When trigonal AuMgLaP2 (space group P3m1) is calculated with DFT (r2SCAN), the mean Bader basin volume (La) is 21.3 Å³, the mean Bader basin volume (Mg) is 6.3 Å³, the mean Bader basin volume (Au) is 25.2 Å³ and the mean Bader basin volume (P) is 28.1 Å³.
When orthorhombic Sn2Ir2La7 (space group Imm2) is calculated with DFT (r2SCAN), the mean Bader basin volume (La) is 26.7 Å³, the mean Bader basin volume (Ir) is 35.5 Å³ and the mean Bader basin volume (Sn) is 42.6 Å³.
We ran r2SCAN+rVV10 on BaS3 (space group P-421m) and found that its mean Bader basin volume (Ba) is 25.2 Å³ and its mean Bader basin volume (S) is 24.3 Å³.
When monoclinic Na2CS3 (space group C2/c) is calculated with DFT (r2SCAN), the mean Bader basin volume (Na) is 9.9 Å³, the mean Bader basin volume (C) is 10.6 Å³ and the mean Bader basin volume (S) is 32.8 Å³.
When cubic Nb6GeSb (space group Pm-3) is calculated with DFT (r2SCAN), the mean Bader basin volume (Nb) is 16.6 Å³, the mean Bader basin volume (Ge) is 19.6 Å³ and the mean Bader basin volume (Sb) is 22.7 Å³.
We ran DFT (r2SCAN) on orthorhombic SnNiMg4 (space group Immm) and found that its mean Bader basin volume (Mg) is 8.0 Å³, its mean Bader basin volume (Ni) is 34.8 Å³ and its mean Bader basin volume (Sn) is 55.5 Å³.
We ran DFT (r2SCAN) on orthorhombic Cu2Se3 (space group Fdd2) and found that its mean Bader basin volume (Cu) is 13.9 Å³ and its mean Bader basin volume (Se) is 26.0 Å³.
We ran DFT (r2SCAN) on hexagonal NiCo6As4 (space group P-6m2) and found that its mean Bader basin volume (Co) is 10.6 Å³, its mean Bader basin volume (Ni) is 12.0 Å³ and its mean Bader basin volume (As) is 14.9 Å³.
When triclinic CuH10P4O16 (space group P-1) is calculated with r2SCAN+U+rVV10, the mean Bader basin volume (Cu) is 9.5 Å³, the mean Bader basin volume (H) is 1.4 Å³, the mean Bader basin volume (P) is 2.8 Å³ and the mean Bader basin volume (O) is 15.6 Å³.
When monoclinic AlPO4 (space group P21) is calculated with DFT (r2SCAN), the mean Bader basin volume (Al) is 3.5 Å³, the mean Bader basin volume (P) is 2.7 Å³ and the mean Bader basin volume (O) is 19.2 Å³.
We ran DFT (r2SCAN) on monoclinic Sn3ZnLa3 (space group C2/m) and found that its mean Bader basin volume (La) is 26.3 Å³, its mean Bader basin volume (Zn) is 20.2 Å³ and its mean Bader basin volume (Sn) is 35.4 Å³.
When monoclinic Ga4Ru2Y3 (space group C2/m) is calculated with DFT (r2SCAN), the mean Bader basin volume (Y) is 16.1 Å³, the mean Bader basin volume (Ru) is 23.3 Å³ and the mean Bader basin volume (Ga) is 21.3 Å³.
When cubic GaPdV6 (space group Pm-3) is calculated with DFT (r2SCAN), the mean Bader basin volume (V) is 12.0 Å³, the mean Bader basin volume (Pd) is 20.2 Å³ and the mean Bader basin volume (Ga) is 17.6 Å³.
When tetragonal ZnAu3Ca2Si4 (space group P-4m2) is calculated with DFT (r2SCAN), the mean Bader basin volume (Ca) is 13.5 Å³, the mean Bader basin volume (Au) is 25.4 Å³, the mean Bader basin volume (Zn) is 14.6 Å³ and the mean Bader basin volume (Si) is 16.9 Å³.
When hexagonal Ga3Pd2La (space group P6/mmm) is calculated with DFT (r2SCAN), the mean Bader basin volume (La) is 21.6 Å³, the mean Bader basin volume (Pd) is 18.9 Å³ and the mean Bader basin volume (Ga) is 16.9 Å³.
When TaMo2O6 (space group P42nm) is calculated with r2SCAN+U, the mean Bader basin volume (Ta) is 9.0 Å³, the mean Bader basin volume (Mo) is 11.5 Å³ and the mean Bader basin volume (O) is 12.4 Å³.